Calculated properties

We ran r²SCAN+rVV10 with HSE06 band edges on a La-on-Sr substitution (La_Sr) in orthorhombic SrThBr₆ (Pmma, no. 51) (remark: further charges may be stable; Its formation energy is below zero at every Fermi level, so either the crystal takes up this defect in bulk, or a competing phase that would limit it isn't listed) and found that its unpaired electrons (charge +1) is 0.00 and its unpaired electrons (charge 0) is 1. When an Al-on-Ge substitution (Al_Ge) in tetragonal ZrGeO₄ (I4₁/a, no. 88) is calculated with r²SCAN with HSE06 band edges (remark: further charges may be stable), the unpaired electrons (charge +2) is 1, the unpaired electrons (charge 0) is 1 and the unpaired electrons (charge -1) is 0.00. We ran r²SCAN with HSE06 band edges on an O-on-F substitution (O_F) in orthorhombic Na₄AgF₅ (Immm, no. 71) (Wyckoff position 2d (0.5, 0, 0.5)) (remark: further charges may be stable) and found that its unpaired electrons (charge 0) is 1 and its unpaired electrons (charge -1) is 0.00. When Cl on S's site in RbPaS3 (Pm-3m) is calculated with r²SCAN+rVV10 with HSE06 band edges, the unpaired electrons (charge +1) is 0.00 and the unpaired electrons (charge 0) is 1. We ran r²SCAN with HSE06 band edges on P on Si's site in reidite (ZrSiO4) (I41/a) (remark: further charges may be stable) and found that its unpaired electrons (charge +1) is 0.00 and its unpaired electrons (charge 0) is 1. We ran r²SCAN with HSE06 band edges on the Bi vacancy (V_Bi) in monoclinic BiRuSe (P2₁/c, no. 14) (remark: further charges may be stable) and found that its unpaired electrons (charge 0) is 1 and its unpaired electrons (charge -1) is 2. When the O vacancy (V_O) in rhombohedral CoBO₃ (R-3c, no. 167) is calculated with r²SCAN with HSE06 band edges, the unpaired electrons (charge +2) is 0.00, the unpaired electrons (charge +1) is 3, the unpaired electrons (charge 0) is 2 and the unpaired electrons (charge -1) is 3. We ran r²SCAN with HSE06 band edges on Sn vacancy in MgSnP2 (I-42d) (remark: further charges may be stable) and found that its unpaired electrons (charge +2) is 0.00, its unpaired electrons (charge +1) is 1, its unpaired electrons (charge 0) is 0.00 and its unpaired electrons (charge -2) is 0.00.